{"formula": "amorphous Ni48Al12O40", "case": "melt-quenched, begun with parallel moments, atoms at rest, two spin channels in parallel", "xc": "PBEsol + Kubo-Greenwood", "remark": "this method missed its lab check on glasses; spin mixing could raise it; the true value may be far higher, owing to localization; functionals differ widely on it; its elements have begun to separate, so it may depend on the cell's size; a learned potential made the glass", "residual electrical resistivity ρ_res [μΩ-cm]": 422}
{"formula": "amorphous indium-zinc oxide (2:1 In:Zn)", "case": "13 O atoms (those within 4 Å of the defect) at an O vacancy holding one H (charge +1; as H on metal; the missing O was bonded to 3 In; nearest metals In at 2.1 Å, In at 2.2 Å, In at 2.5 Å, Zn at 3.1 Å and Zn at 3.1 Å)", "xc": "r2SCAN", "remark": "not checked against measurements; a learned potential made the glass; without the cell's charged background, about 0.2 eV higher per unit of positive charge", "mean O 1s ΔBE (initial state, same atoms, defective minus defect-free) [eV]": 0.19}
{"formula": "H interstitial near the interface of a-Al2O3 and the (-201) face of β-phase Ga2O3", "case": "0.2 Å into the β-Ga2O3 from interface 1, bonded to 1 O at charge +1, bonded to 3 Al at charge -1", "xc": "HSE06", "remark": "one site in one model; one charge is only metastable; this method missed its lab check; includes rebonding", "mass-weighted displacement ΔQ between charge states +1 and -1 [amu^½ Å]": 5.4}
{"formula": "β-Si3N4", "sg": "P63/m", "case": "silver at the silicon position, charge 0, spin 3/2, about Cs symmetry, nucleus: N with 2 Si at 1.67 to 1.68 Å and 1 Ag at 2.01 Å, 3.35 Å from the atom with the most spin, mean of 2 alike", "xc": "r2SCAN on HSE06 geometries", "¹⁴N NQCC [MHz]": -1.96, "net spin within the atom's Voronoi cell [electrons]": 0.298}
{"formula": "Ni(111)/w-Al0.86Sc0.14N(0001)/Ni(111) capacitor in short circuit", "case": "8 cation layers, minority cation in zigzag chains, fcc Ni lattice-matched to the film, sharp interfaces, monodomain, interface at the head of P", "xc": "r2SCAN+rVV10", "remark": "not checked against measurements", "area-normalised count of contacts from film scandium to electrode nickel [per nm²]": 11.5, "smallest interatomic separation between film-side Sc and electrode-side Ni [angstrom]": 2.46, "mean interfacial bond length between film Sc and electrode Ni [angstrom]": 3.19, "area-normalised count of contacts from film aluminum to electrode nickel [per nm²]": 29.6, "smallest interatomic separation between film-side Al and electrode-side Ni [angstrom]": 2.50, "mean interfacial bond length between film Al and electrode Ni [angstrom]": 2.72}
{"formula": "Ge(100) slab with N surface coverage of 12.5 atoms per square nanometre, built from the bare p(2×2) surface with buckled dimers", "case": "reaction 1/2 N2(g) → N(surface), surface unit cell of 1.28 nm²", "xc": "r2SCAN+rVV10", "remark": "this method missed its lab check on metals; a rebuilt layer, which a real surface needn't reach", "integral reaction energy at this coverage, averaged from zero coverage [eV]": -0.01, "average reaction energy from 9.4 per nm² to this coverage [eV]": -0.18}
{"formula": "gaseous ethyldimethylamine (NEtMe2)", "case": "C atom (bonded to 2 H, N and C), isolated gas-phase molecule", "xc": "all-electron r2SCAN ΔSCF on r2SCAN+rVV10 geometries", "shift in C 1s core ionisation energy relative to carbon attached to 4 H in CH4 gas [eV]": 0.36}
{"formula": "a 4-atom Ni cluster on Si(111), with one CH3 on each top Si atom", "case": "lowest form found, unreacted with the surface", "xc": "r2SCAN+rVV10", "remark": "this method missed its lab check; an atom lies within the surface; the lowest form lies wholly beneath the top layer; the flat form isn't level", "energy gain per atom on clustering of isolated adatoms (positive if clustering is favourable) [eV]": 0.27, "energy per atom relative to the bulk metal [eV]": 0.53, "fragmentation energy into adsorbed clusters of 2 and 2 atoms [eV]": 1.04}
{"formula": "the product complex of the gas-phase ligand exchange WH3Cl2 + AlH3 → WH4Cl + AlH2Cl", "case": "doublet", "xc": "PBE0-D3(BJ)//ωB97X-D3(BJ)", "remark": "not checked against measurements; strong spin-orbit coupling is left out", "enthalpy at 298 K with respect to the infinitely separated reactants [kJ mol⁻¹]": -203.4}
{"formula": "monoclinic ZrO2", "sg": "P21/c", "case": "Mn on Zr's site, charge +2, spin 1/2, about C1 symmetry, nucleus: O with 1 Mn at 1.87 Å and 2 Zr at 2.10 Å, 1.87 Å from the atom with the most spin", "xc": "PBEsol on HSE06 geometries", "remark": "the ground state is unsure; may be spin-contaminated", "isotropic part of the ¹⁷O hyperfine tensor [MHz]": -0.06, "anisotropic ¹⁷O hyperfine coupling constant b (A∥ = a + 2b) [MHz]": 10.9, "¹⁷O CQ [MHz]": -3.84, "net spin within the atom's Voronoi cell [electrons]": 0.032}
{"formula": "amorphous oxide with a metal composition of In:Ga:Zn = 2:1:3", "case": "Zn atom (bonded to 4 O and 1 H; to 4 O without the defect; 1.83 Å from the defect) at an O vacancy holding two H (charge 0; as two H on metals; the missing O was bonded to 3 In and 1 Zn; nearest metals In at 2.0 Å, Zn at 2.3 Å, In at 2.5 Å, In at 2.5 Å and Zn at 2.6 Å)", "xc": "r2SCAN", "remark": "such values missed their lab check; a learned potential made the glass", "⁶⁷Zn NMR quadrupolar coupling parameter C_Q [MHz]": 17.2, "asymmetry parameter η of the electric field gradient tensor": 0.37}
{"formula": "SiC", "sg": "F-43m", "case": "Si vacancy at the C-core 90° Shockley partial, Burgers vector 1/6⟨112⟩, line along ⟨110⟩, glide plane (111), core structure: glide set, with the double-period reconstruction, one defect per 12.3 Å of line", "xc": "r2SCAN", "remark": "a neighbour fills the vacancy at the core or in the bulk", "distance from the dislocation core center to the most stable site, q = +1 [angstrom]": 0.5}